Calculated properties

Zn2Al in Cmmm, No. 65, on the lattice of Ag2Al / PET-MAD-S 1.6 (machine-learned potential) / lowest optical-branch frequency at the BZ center (negative for an imaginary mode): 31.98 1/cm
CdTl4P4S in R3m, No. 160, at 1.5 GPa / PBEsol / lowest optical-branch frequency at the BZ center (negative for an imaginary mode): 24.26 1/cm
MoNi2Si2 in P4/mbm, No. 127 / PET-OMat-S (machine-learned potential) / lowest optical-branch frequency at the BZ center (negative for an imaginary mode): 78.67 1/cm
MgZrCuZn in F-43m / PET-MAD-S 1.6 (machine-learned potential) / lowest optical-branch frequency at the BZ center (negative for an imaginary mode): 117.3 1/cm
CsTiO6Cl in P312, No. 149, -2.4% biaxial strain in the (0001) plane / r2SCAN / lowest optical-branch frequency at the BZ center (negative for an imaginary mode): -34.75 1/cm / mean electronic dielectric constant ε∞: 3.575 / long-wavelength index of refraction (isotropic average): 1.891 / Δn (ne − no): -0.372
InScMo2O8 in P-3m1, No. 164 / BLYP / lowest optical-branch frequency at the BZ center (negative for an imaginary mode): 11.01 1/cm
Ga2AlP3 in Pmm2, No. 25 / r2SCAN / lowest optical-branch frequency at the BZ center (negative for an imaginary mode): 78.08 1/cm / mean κ_lat (T = 300 K): 43.02 W/m-K / average lattice thermal conductivity of the isotopically pure crystal at 300 K: 44.18 W/m-K
WTi4 in C2/m, No. 12, on the lattice of WMo4 / PET-OMAD-S (machine-learned potential) / lowest optical-branch frequency at the BZ center (negative for an imaginary mode): 97.45 1/cm